According to GGA-PBEsol, Si2GeSn [P-4m2] (-1% biaxial strain in the (001) plane) has a bulk modulus K of 73 GPa.

At the GGA-PBEsol level, rhombohedral CHf₂O [R-3m, no. 166] shows a bulk modulus K of 225 GPa.

At the PET-OMAD-S (machine-learned potential) level, trigonal Al₃Co₂Rh [P-3m1, no. 164] shows a bulk modulus K of 184 GPa.

According to PET-MAD-S 1.6 (machine-learned potential), trigonal SiTaV [P3m1, no. 156] has a bulk modulus K of 166 GPa.